Computed values

The (110) surface of CdSn4Se5 (I4/m) (13.2 Å film) was studied in DFT (r2SCAN), where its conduction band minimum below the vacuum level equals 3.76 eV.
Within DFT (PBEsol), a C atom occupying a N lattice site (CN) (site 3 of 7) in Al3GaIn3N7 (R3m) (sublattice concentration 1/21) (remark: doubtful) is found to have a total spin moment ms of the cell of 0.232 μ_B and a maximum local spin moment of 0.033 μ_B.
Within PBEsol+DMFT, Sr2AgCuO4 (P4/mmm) is found to have a largest persistent d-electron local moment in the paramagnet of 0.010 μ_B, a largest instantaneous d-electron local moment of 0.361 μ_B and an effective mass enhancement of 1.004.
A Si atom occupying a Ge lattice site (SiGe) (site 1 of 2) in ordered La4Ge2.5Sn0.5 (I-4) (sublattice concentration 1/10) was studied in DFT (PBEsol), where its mean density of states in a window of roughly ±0.4 eV centred on EF equals 0.627 states/eV per atom.
Within r2SCAN+rVV10, a neutral missing Ga atom (VGa) (5-fold site) in Ga3Ni4Y2Si (P-4m2) (30-atom supercell, elemental reference states) is found to have a formation energy E_f of 2.64 eV.
Within rVV10, a sheet of ordered SnSe1.5Te0.5 (Pm) (layer count 1) is found to have a mean density of states in a window of roughly ±0.2 eV centred on EF of 0.252 states/eV per atom.
A Mg atom occupying an Au lattice site (MgAu) in Au2Nb (P6/mmm) (sublattice concentration 1/18) was studied in DFT (r2SCAN), where its substitution energy E_sub equals -0.01 eV.
Within DFT-LDA, a S atom occupying a Te lattice site (STe) (site 7 of 7) in Bi3Sb3Se2Te7 (P3m1) (sublattice concentration 1/21) is found to have a substitution energy E_sub of -0.21 eV.
Within DFT (PBEsol), Cd substituting for V in tetragonal zircon BiVO4 (I41/amd) (1 in 6) is found to have a substitution energy E_sub of 9.75 eV.
Within hybrid DFT (HSE06), Tl substituting for In (10-fold site) in Sr3In11 (C2/m) (1 in 22) is found to have a mean density of states in a window of roughly ±0.4 eV centred on EF of 0.342 states/eV per atom.
Within WC, NiPd(11-20) surface (P3m1) (film 7.9 angstroms in thickness) is found to have a mean density of states in a window of roughly ±0.2 eV centred on EF of 1.633 states/eV per atom, a spin polarization near EF of -70.30 % and a maximum local spin moment of 0.890 μ_B.
Within PET-OMat-S (machine-learned potential), an Y atom occupying a Lu lattice site (YLu) in M'-TaLuO4 (P2/c) (sublattice concentration 1/4) is found to have a substitution energy E_sub of 0.19 eV.
Within r2SCAN+D3(BJ)+SOC, L12 InPt3(111) surface (film 4.6 angstroms in thickness) is found to have a workfunction of 4.94 eV.
A Pb atom occupying a Ga lattice site (PbGa) (2-fold site) in Ga3Fe (P42/mnm) (dopant: Pb, 8.33%) was studied in r2SCAN+rVV10, where its total spin moment ms of the cell equals 1 μ_B and its maximum local spin moment equals 0.772 μ_B.
Within DFT (PBEsol), Cr2Mo3N5 (P-6m2) is found to have a mean density of states in a window of roughly ±0.4 eV centred on EF of 0.639 states/eV per atom.
Bi substituting for Se (site 2 of 3) in Ga8Te4Se3S (P1) (1 in 6) was studied in rVV10, where its substitution energy E_sub equals 1.60 eV.